First-principles data

Compound; Space group; Functional; Remark; Result
Cd5OS4; I-4; r²SCAN+rVV10; -; calculated band gap E_g 1.1 eV
Cu2BeSiTe4; I-42m; an optimally tuned hybrid (PBE-based); -; "tuned short-range Fock exchange fraction α 31.0 %; quadratic spread of the Wannier function used to tune the functional 3.09 Å²"
Zn5SeS4; I-4m2; r²SCAN+rVV10; -; "elongation of the equilibrium morphology 1; Wulff shape flatness 1.01; area fraction of the dominant facet family in the Wulff shape 66 %; area-averaged γ of the equilibrium crystal shape (ECS) 0.65 J/m²; formation energy at a particle size of 5 nm -0.831 eV/atom; Wadell sphericity of the Wulff polyhedron 0.906"
TlAuO2; R-3m; GGA-PBEsol; -; "G 18 GPa; Young's modulus (Y) 51 GPa"
HAs3O6; P21/c; HSE; -; magnetic moment per atom 0.0 μ_B/atom
As24Cd11Tc(111) slab; C222; r²SCAN; perhaps lowered by a distortion; surface energy 0.5 J/m²
Ag2Se4SiSr; I222; r²SCAN+rVV10; -; "elongation of the equilibrium morphology 1.14; Wulff shape flatness 1.07; area fraction of the dominant facet family in the Wulff shape 26 %; area-averaged γ of the equilibrium crystal shape (ECS) 0.47 J/m²; formation energy at a particle size of 5 nm -0.768 eV/atom; Wadell sphericity of the Wulff polyhedron 0.90"
Ba2In5Mg3; P-4m2; r²SCAN; -; magnetic moment per atom 0.0 μ_B/atom